[DFT-HSE06] ZnAl4As4Se (R3m, rhombohedral), (11-20) face, 4.0 Å slab: mean nearest-neighbour distance = 2.378 Å, slab thickness d between the centres of the outermost atoms = 2.492 Å, closest atom–atom distance = 2.365 Å
[HSEsol] Pd2In3 (P-3m1, trigonal), Ni dopant on an In site (Ni_In) (6-fold site), substituted fraction x = 1/18: average DOS within approximately ±0.4 eV of the Fermi level = 0.293 states/eV per atom
[DFT-PBEsol] W4Mo5 (I4/mmm, tetragonal), (110) face, 20.0 Å slab (remark: doubtful): average DOS within approximately ±0.2 eV of the Fermi level = 0.621 states/eV per atom
[DFT-HSE06] ordered Cd0.6Zn0.4Te (Cm, monoclinic), (010) face, 4.5 Å slab: surface energy σ = 0.19 J m⁻²
[DFT-HSE06] CoAl3 (P42/mnm, tetragonal), (100) face, 9.3 Å slab: average DOS within approximately ±0.2 eV of the Fermi level = 0.364 states/eV per atom
[DFT-r2SCAN] Sn5Ge2Si5 (Pm, monoclinic): average DOS within approximately ±0.4 eV of the Fermi level = 0.088 states/eV per atom
[DFT-PBEsol] Cd2TaNbO7 (Cm, monoclinic): average volume per atom = 15.4 Å³/atom
[DFT-PBEsol] MgZn2-type GdOs2, (10-10) face, 4.6 Å slab: average DOS within approximately ±0.2 eV of the Fermi level = 1.399 states/eV per atom, spin polarisation near the Fermi level = 1.34 %, highest spin moment of any atom = 7.003 Bohr magnetons
[r²SCAN+SOC] Ba2Au3Zn4Al (P-4m2, tetragonal): average DOS within approximately ±0.4 eV of the Fermi level = 0.461 states/eV per atom
[DFT-HSE06] Pb2Sn4S3Se3 (P-3m1, trigonal): calculated energy gap between occupied and unoccupied states = 0.018 eV
[DD-RSH-CAM] AgZn2InTe4 (I-42m, tetragonal), Cd dopant on an In site (Cd_In), substituted fraction x = 1/4 (remark: doubtful): net magnetic moment of the simulation cell (spin only) = 1 Bohr magnetons
[rev-vdW-DF2] rhombohedral chromic chloride (R-3, rhombohedral), nanosheet, 1-layer: IP = 6.77 eV